formula  case  theory  remark  log10 of the equilibrium site occupancy (fraction of sites) by the intact molecule at 250 °C, neglecting reactions
amorphous HfO2 with 6.7 OH per nm²  tris(acetylacetonato)ruthenium adsorbed, 2.39 nm² cell, gas at 10 Pa  transition-state theory on optB88-vdW//r2SCAN+rVV10  not checked against measurements; one patch of a glass that a learned potential made  -1.6
pristine (100) surface of TiN  tricarbonyl(trimethylenemethane)ruthenium adsorbed on a full inhibitor layer of 1-octanethiol (bound by OctSH → C8H17S* + ½ H2; 5.6 per nm²), 1.78 nm² surface unit cell, gas-phase pressure of 10 Pa  transition-state theory on optB88-vdW//r2SCAN+rVV10  not checked against measurements; with estimated vibrations  -10.5
amorphous SiO2 with 4.1×10¹⁴ OH/cm²  (cyclopentadienyl)tris(dimethylamido)hafnium adsorbed on a full inhibitor layer of (dimethylamino)dimethyl(octyl)silane (bound by SiMe2(nOct)(NMe2) + H* → SiC10H23* + C2H7N; 2.8 per nm²), 1.45 nm² surface unit cell, gas-phase pressure of 10 Pa  transition-state theory on ωB97M-V//r2SCAN+rVV10  not checked against measurements; one patch of a glass that a learned potential made; the slab has a lower form; with estimated vibrations  -4.2
bare Cu(111)  bis(ethylcyclopentadienyl)ruthenium adsorbed on a full inhibitor layer of butylsilane (bound by SiH3(nBu) → SiC4H11* + ½ H2; 6.1 per nm²), less one molecule per cell,, 1.48 nm² cell, gas at 10 Pa  transition-state theory on optB88-vdW//r2SCAN+rVV10  not checked against measurements; with estimated vibrations  -4.4